According to r²SCAN+rVV10, Ta2VN5 (P21/c) has a net magnetization of 0.00 μB/atom. According to r²SCAN+DMFT at 600 K with a fixed double counting, paramagnetic, Ge2Mn3SnTi3 (P-62m) (double counting: fixed, bands: r2scan, kelvin: 600) has a paramagnetic DMFT band gap of 0.0 eV, a long-time μ_loc (DMFT) of 1.95 μ_B and a DMFT instantaneous local magnetic moment of 2.67 μ_B. At the DFT (r2SCAN) level, O5SnSr4 (P4/nmm) shows a calculated energy band gap of 0.30 eV. At the r²SCAN+rVV10 level, the NiAs-type CrSe (10-10) surface shows a γ_surf of 0.74 J/m². According to DFT (r2SCAN), Ca3OS4Ti (P-1) has an E_f of -2.38 eV/atom. According to DFT (r2SCAN), the chalcopyrite GeP2Zn (110) surface has an ionisation energy of 5.55 eV. According to r²SCAN+rVV10, VPt2Sb3 (P63/mmc) has a maximum magnetic moment on an individual atom of 2.31 μ_B, a saturation magnetization of 0.00 T, a magnitude of the spin polarisation of the Fermi-level density of states of 0.00 % and a magnetic energy difference ΔE = E_other − EFM (lowest-energy other order) of -14 meV per magnetic atom. According to DFT (r2SCAN), Al2Be7CoFe2 (R-3m) has a shear modulus μ of 126 GPa and a Young's modulus E of 293 GPa. According to r²SCAN+rVV10, PtVSbS6 (C2/m) (remark: the magnetic order is undecided) has a net magnetization of 0.00 μB/atom. At the DFT (r2SCAN) level, SiTa6 (Cmmm) shows a volume per atom of 17.6 A^3/atom. According to LDA+U, by the generalised Bloch theorem, MnO4SiV (Pnma) has a spin-spiral period length 2π/q via the generalized Bloch theorem (GBT) of 63 Å. According to DFT (r2SCAN), Ga2O6Ru (P2_1/c) has a volume per atom of 10.8 A^3/atom. At the DFT (r2SCAN) level, Ge3MgMn4 (P-31m) shows a crystal density of 6.02 g cm⁻³, an energy relative to competing phases of 117 meV/atom, an E_coh per atom of 3.39 eV/atom and a N(EF) of 0.37 per eV per atom. At the r²SCAN+U level, Ni5O6 (C2/m) shows a volume per atom of 9.6 A^3/atom. At the DFT (r2SCAN) level, Cr2P3V (P6_3/mcm) shows a net magnetization of 0.00 μB/atom. According to DFT (r2SCAN), Zr4Mo3Mn5 (P-6m2) has a bulk modulus K of 115 GPa.